First-principles data

At the r²SCAN+rVV10 level, CoCp(CO)2 adsorbed on chlorinated rutile TiO2(110), with 2.6 terminal Cl and 2.6 bridging Cl per nm² (coverage 0.87 per nm², intact) shows a closest bonding distance of adsorbate O to surface Ti of 2.20 Å, a largest adsorption-induced change in Co-C bond length of 0.037 Å, a largest Δd(C-C) on adsorption of 0.025 Å and a largest adsorption-induced change in C-O bond length of 0.021 Å.